{"formula": "Yb2NiCu", "sg": "Amm2", "xc": "PBEsol, fully quasi-harmonic", "PBEsol orientation-averaged coefficient of linear thermal expansion α at 300 K in the full quasiharmonic approximation [ppm/K]": 13.1}
{"formula": "YOsIrSi", "sg": "F-43m", "xc": "r2SCAN+rVV10", "volume per atom [Å3/atom]": 15.8}
{"formula": "Ni6SbTe2", "sg": "#107", "xc": "DFT-r2SCAN", "magnetic moment per atom [μB per atom]": 0.00}
{"formula": "CuNaBr4", "sg": "#2", "xc": "r2SCAN+rVV10", "density ρ [g cm⁻³]": 4.09, "formation energy ΔE_cp relative to the most competing phases [meV atom⁻¹]": 75, "atomisation energy per atom [eV/atom]": 2.60}
{"formula": "Co2IBr2Cl", "sg": "P2221", "xc": "r2SCAN+U+rVV10", "largest atomic magnetic moment [Bohr magnetons]": 2.56, "magnetization [T]": 0.00, "ferromagnetic stabilization energy relative to the lowest competing magnetic order [meV per magnetic atom]": -25}
{"formula": "BeZr2P2", "sg": "#194", "xc": "DFT-r2SCAN", "volume per atom [Å3/atom]": 15.6}
{"formula": "Co2SeS3", "sg": "#4", "case": "transition: Curie", "xc": "PBE linear response, mean field", "Curie temperature T_C in the mean-field approximation (linear-response method) [K]": 435}
{"formula": "RhNaRb2F6", "sg": "#225", "xc": "DFT-r2SCAN", "magnetic moment per atom [μB per atom]": 0.00}